Calculated properties

Compound  Symmetry  Case  Functional  Result
Ta-Os-Ga compound Ta2Os5Ga2  Cmcm  -  r²SCAN  density 18.04 g/cm³; energy above competing phases 148 meV/atom; cohesive energy 7.11 eV/atom; states at Fermi level 0.26 per eV per atom
Ba-Cu compound BaCu  P6_3/mmc  -  r²SCAN+rVV10  density 4.79 g/cm³; cohesive energy 3.20 eV/atom; states at Fermi level 0.513 per eV per atom
strontium lanthanum aluminum oxide (SrLaAlO4)  Cmcm  -  r²SCAN  energy of formation -3.44 eV per atom
CeCdZr3N6  Cmc21  -  r²SCAN  computed least direct gap 1.03 eV
GeSi2N4  Fd-3m  -  r²SCAN  energy of formation -0.80 eV per atom
copper hafnium oxide (Cu3HfO4)  C2/m  -  r²SCAN  shear modulus 29 GPa; Young's modulus 80 GPa
Ge2SiN4  P2_1/m  -  r²SCAN  density 4.67 g/cm³; energy above competing phases 8 meV/atom; cohesive energy 5.04 eV/atom
Li2Mg3Al2Te2Se5  P-3m1  -  r²SCAN  net moment 0.00 μB per atom
LaSmO2I2  Pmma  -  r²SCAN  bulk modulus 24 GPa
LaCu3Se3  Pnma  (001) surface  r²SCAN+rVV10  surface energy 0.76 J/m²
Mg16Cd7Sb2Te23  P1  -  HSEsol  computed band gap 1.88 eV
Sr4Al2Sb2Se3  R-3m  -  r²SCAN  energy of formation -1.56 eV per atom
Zn2OH(OH)  Pmn21  -  r²SCANh  energy of formation -1.05 eV per atom
ordered Hf0.5Ti0.5O2  Cmmm  -  r²SCAN  computed least direct gap 2.65 eV
tantalum selenide (TaSe)  R-3m  -  r²SCAN+rVV10  bulk modulus 59 GPa
barium tin arsenide (BaSnAs2)  I4/mcm  -  r²SCANh  energy of formation -0.79 eV per atom
cesium titanium nitride (CsTi24N27)  P-31m  -  r²SCAN  density 4.79 g/cm³; energy above competing phases 35 meV/atom; cohesive energy 6.46 eV/atom; states at Fermi level 0.25 per eV per atom
Ni12GaTe20Cl3  C2/m  (001) face, no spin  r²SCAN+rVV10  work function 6.13 eV
PdHfF8  C2/m  -  r²SCAN+rVV10  bulk modulus 39 GPa
Tl2UO4  Cmce  -  r²SCAN+rVV10  computed band gap 2.06 eV
dolomite-type BaSn(BO3)2  -  (0001) face  r²SCAN  surface energy 0.87 J/m²
Mo-Ni-Pt compound Mo3NiPt2  P2_1/m  -  r²SCAN  volume 14.4 Å³ per atom
Sr2ZnAsN  P4/mmm  -  r²SCAN  volume 21.7 Å³ per atom
Si2OCl6  P2_1/c  -  r²SCAN+rVV10  net moment 0.00 μB per atom